Calculated properties

crystal, space group, system, method, substitution energy [eV]
ordered Ga0.75Al0.25As, "Pm, No. 6", "Si substitutional on Ga (site 1 of 3), site fraction 1/12", MACE-MPA-0+D3(BJ) (machine-learned potential), 0.57
Al1 Cu2 In1 O4, "R-3m, No. 166", "Cd substitutional on In, site fraction 1/4", PET-OMat-S (machine-learned potential), 1.62